crystal & symmetry & system & method & result \\
\hline
AlZnMn₂ & I4/mmm, No. 139 & - & r2SCAN & density 6.16 g/cm3; energy above the convex hull of competing phases 33 meV atom⁻¹; cohesive energy 3.07 eV per atom; Fermi-level density of states 0.56 per eV per atom \\
Nb₂HgSrO₇ & Imma, No. 74 & - & HSE06 & calculated lowest direct bandgap 3.71 eV; density 6.68 g/cm3; energy above the convex hull of competing phases 10 meV atom⁻¹ \\
MgBaLiSbTe & Pnma, No. 62 & - & HSE06+D3 & calculated bandgap energy 1.43 eV \\
SnZr₂MgO₆ & R-3, No. 148 & - & r2SCAN+rVV10 & mean atomic volume 14.4 Å³ per atom \\
YSrO₂ & R-3m, No. 166 & - & r2SCAN & magnetic moment 0.00 μB per atom \\
Mg₄SiN₄ & Cmcm, No. 63 & - & r2SCAN & formation energy -0.96 eV per atom \\
NaRu(OH)6 & R-3 & - & r2SCAN+rVV10 & bulk modulus K 51 GPa \\
Cr₂In₂O₇ & C2/m, No. 12 & double counting: following, bands: r2scan, kelvin: 600 & r2SCAN+DMFT at 600 K & magnetic-ion contribution to the states at the poorer edge of that gap 72 % \\